First-principles data

1. CoGeF₄ (C2/c): DFT-HSE06 net magnetization 0.50 μB/atom
2. WTiCo8Al2 (P3m1): PET-OMat-S (machine-learned potential) single-crystal elastic constant C44 54.50 GPa, Poisson's ratio (Hill) 0.317, longitudinal acoustic velocity (polycrystalline average) 5.612 km/s, aggregate shear-wave velocity VS 2.903 km/s, Debye temperature ΘD from the average sound velocity 422.3 K
3. Al₂Ga₅As₅Sb₂ (R3m): DFT-HSE06 theoretical minimum vertical band gap 0.404 eV
4. Cd₄MgS₃Te₂ (R3m): PET-OMat-S (machine-learned potential) bulk modulus 43 GPa
5. ZnPd₂Ca₂ (Immm): DFT-PBEsol bulk modulus 71 GPa
6. ZrHf (P-6m2), +1% biaxial strain in the (0001) plane: DFT-r2SCAN lattice parameter along the a axis 3.251 Å, lattice constant c 5.063 Å, volumetric mass density 9.663 g/cm³, average nearest-neighbor distance 3.152 Å, shortest Zr–neighbor distance in the first coordination shell 3.152 Å, maximum first-shell bond length around zirconium 3.251 Å
7. Mg₃PN₃ (P6₃/mmc), on the lattice of Mg3BN3: DFT-r2SCAN single-crystal elastic constant C44 95.33 GPa, Poisson's ratio (Hill) 0.330, longitudinal acoustic velocity (polycrystalline average) 8.293 km/s, aggregate shear-wave velocity VS 4.175 km/s, Debye temperature ΘD from the average sound velocity 603.5 K
8. GaKSiS₄ (I-4), I-4 order with 100% unlike pairs: SevenNet-l3i5 (machine-learned potential) volume 26.1 Å^3/atom